Computed values

Q: What does LC-ωPBE-D3(BJ)/SMD//B3LYP-D4 give for water attack facilitated by H3PO4(aq) on the SiN_x model cluster Si(NHSiH3)F2-NHSiH3 with rupture of the Si–N bond (explicit solvation by 3 further H2O, 1 mol dm⁻³ etchant, by an associative mechanism) (remark: this method missed its lab check)?
A: The reactant-complex free energy at 25 °C, referenced to the free reactants is 25.8 kJ mol⁻¹, the ΔG_TS1 relative to the sum of the isolated reactants (Si–O bond making, T = 25 °C) is 34.1 kJ mol⁻¹, the relative Gibbs energy of intermediate 1 (adduct, 25 °C, separated reactants = 0) is 23.4 kJ mol⁻¹, the ΔG(TS2, 2 H transfers) vs. separated reactants at 25 °C is 23.6 kJ mol⁻¹, the G(INT2, adduct) − G(separated reactants) at 25 °C is -3.8 kJ mol⁻¹ and the Gibbs free energy change at 25 °C from the isolated reactants to the third transition state (transfer of hydrogen) is 30.4 kJ mol⁻¹.

Task: estimate the LC-ωPBE-D3(BJ)/SMD//B3LYP-D4 result for aqueous Ga-N scission with H3PO4 as the etching species (Ga(OH)2(H2O)-NH2 cluster for GaN) (1 M etchant, 3 more waters treated explicitly, bond from the metal to the incoming group forms first) (remark: this method missed its lab check; includes the metal's uptake of water; the metal may hold too few waters).
Answer: reactant-complex free energy at 25 °C, referenced to the free reactants 0.3 kJ mol⁻¹, Gibbs activation energy ΔG‡ of TS1 measured from the separate reactants (2 H transfers with formation of the Ga-O bond, 25 °C) 20.6 kJ mol⁻¹, ΔG(separated reactants → intermediate) at 25 °C, with the bond still intact and a new ligand other than water on the metal -24.8 kJ mol⁻¹, Gibbs energy at 25 °C of the second transition state, where the gallium–nitrogen bond breaks, referenced to infinitely separated reactants 32.0 kJ mol⁻¹ and ΔG(separated reactants → product complex) at 25 °C -26.6 kJ mol⁻¹

Task: estimate the ωB97M-V/SMD//B3LYP-D4 result for the breaking of the germanium-germanium bond in GeH2F-GeH3 (a molecular model of germanium) by the HF2⁻ ion in water (explicit solvation by 3 further H2O, 1 mol dm⁻³ etchant, by an associative mechanism) (remark: this method missed its lab check).
Answer: reactant-complex free energy at 25 °C, referenced to the free reactants 28.5 kJ mol⁻¹, relative Gibbs energy of intermediate 1 (adduct, 25 °C, separated reactants = 0) 27.5 kJ mol⁻¹, Gibbs energy of the second transition state relative to the separated reactants (Ge-F forms, Ge-Ge breaks and H transfer, 25 °C) 130.2 kJ/mol, Gibbs free energy of the second intermediate (bond cleaved, new group on the central atom) relative to the separated reactants at 25 °C 118.8 kJ mol⁻¹, Gibbs free energy change at 25 °C from the isolated reactants to the third transition state (transfer of hydrogen) 121.2 kJ mol⁻¹ and ΔG(separated reactants → product complex) at 25 °C -4.0 kJ mol⁻¹

Task: estimate the ωB97M-V/SMD//B3LYP-D4 result for the cleavage of the Si-N bond in Si(NH2)3-N(SiH3)2 (Si3N4 cluster model) by aqueous HF in the presence of acetic acid (1 M pre-complexed etchant, +3 explicit H2O, associative route) (remark: this method missed its lab check).
Answer: reactant-complex free energy at 25 °C, referenced to the free reactants -5.8 kJ mol⁻¹, ΔG_TS1 relative to the sum of the isolated reactants (Si–F bond making, T = 25 °C) 3.9 kJ mol⁻¹, relative Gibbs energy of intermediate 1 (adduct, 25 °C, separated reactants = 0) -47.0 kJ mol⁻¹, G(INT2, adduct) − G(separated reactants) at 25 °C -62.4 kJ mol⁻¹, free energy of the Si–O bond-forming transition state TS3 relative to the isolated reactants at 25 °C -37.4 kJ mol⁻¹ and G_rel of the 3rd intermediate (adduct, T = 25 °C, zero at isolated reactants) -52.7 kJ mol⁻¹

Q: What does PBE0-D3(BJ)/SMD//B3LYP-D4 give for the aqueous cleavage of the As-O bond of As(OH)2-OAs(OH)2 (a cluster model of the native oxide of a III-V compound of As) by HF (direct reaction in 1 M etchant without forming an adduct, 3 extra explicit solvent waters) (remark: this method missed its lab check)?
A: The reactant-complex free energy at 25 °C, referenced to the free reactants is 15.8 kJ mol⁻¹, the free energy of activation for As–F bond formation with As–O bond cleavage and 4 hydrogen transfers at 25 °C, measured from the isolated reactants is 71.0 kJ mol⁻¹ and the ΔG(separated reactants → product complex) at 25 °C is 8.7 kJ mol⁻¹.

Task: estimate the PBE0-D3(BJ)/SMD//B3LYP-D4 result for the aqueous cleavage of the Si-C bond of Si(OSiH3)(OH)2-CH3 (a cluster model of a low-k organosilicate) by HF (3 further explicit waters, etchant at 1 mol/L, associative path) (remark: this method missed its lab check).
Answer: reactant-complex free energy at 25 °C, referenced to the free reactants 13.9 kJ mol⁻¹, Gibbs activation energy ΔG‡ of TS1 measured from the separate reactants (4 H transfers with formation of the Si-F bond, 25 °C) 114.4 kJ mol⁻¹, free energy ΔG of the reaction intermediate referenced to infinitely separated reactants (adduct, 25 °C) 48.8 kJ mol⁻¹, ΔG(TS2) vs. separated reactants (Si–C scission, 3 H transfers, 25 °C) 161.4 kJ mol⁻¹ and ΔG(separated reactants → product complex) at 25 °C -89.2 kJ mol⁻¹

Task: estimate the LC-ωPBE-D3(BJ)/SMD//B3LYP-D4 result for the aqueous cleavage of the Si-O bond of Si(OSiH3)2(CH3)-OSiH3 (a cluster model of a low-k organosilicate) by H2SO4 (3 further explicit waters, etchant at 1 mol/L, its parts already together, associative path) (remark: this method missed its lab check).
Answer: reactant-complex free energy at 25 °C, referenced to the free reactants 33.0 kJ mol⁻¹, first transition-state free energy with respect to infinitely separated reactants (silicon–oxygen bond formation and hydrogen transfer, 25 °C) 82.5 kJ mol⁻¹, free energy ΔG of the reaction intermediate referenced to infinitely separated reactants (adduct, 25 °C) 76.2 kJ mol⁻¹, ΔG‡ of the second TS (Si–O scission with H transfer, 25 °C) measured from the separated reactants 80.3 kJ mol⁻¹ and ΔG(separated reactants → product complex) at 25 °C 32.2 kJ mol⁻¹

Q: What does PBE0-D3(BJ)/SMD//B3LYP-D4 give for the cleavage by aqueous HF of the Sn–N bond in a Sn(OH)3-NHSn(OH)3 cluster modeling the oxidized surface of tin nitride (1 M etchant, 3 more waters treated explicitly, bond from the metal to the incoming group forms first) (remark: this method missed its lab check; includes the metal's uptake of water; the metal may hold too few waters; forms with a further bridge, which can be much lower, were left out)?
A: The reactant-complex free energy at 25 °C, referenced to the free reactants is -76.3 kJ mol⁻¹, the relative free energy of the first TS at 25 °C (Sn–F formation, Sn–O rupture and H transfer, separated reactants taken as zero) is -53.1 kJ mol⁻¹, the ΔG(separated reactants → intermediate) at 25 °C, with the bond still intact and a new ligand other than water on the metal is -103.6 kJ mol⁻¹, the Gibbs energy at 25 °C of the second transition state, where the tin–nitrogen bond breaks, referenced to infinitely separated reactants is -49.7 kJ mol⁻¹ and the ΔG(separated reactants → product complex) at 25 °C is -105.8 kJ mol⁻¹.